Compound & Space group & System & Functional & Remark & Surface energy [J/m2] \\
\hline
RaGeS3 & P21/c, #14 & (10-1) face & r2SCAN+rVV10 & perhaps lowered by a distortion & 0.50 \\
Zr4TiN5 & I4/m, #87 & (310) face & DFT-r2SCAN & - & 1.53 \\
FeSbTe & P21/c, #14 & (010) face & DFT-r2SCAN & - & 0.65 \\
TiMo5 & C2/m & (111) surface & DFT-r2SCAN & - & 3.11 \\
La2Ni16Ga & R3m, #160 & (10-11) face & DFT-r2SCAN & - & 1.76 \\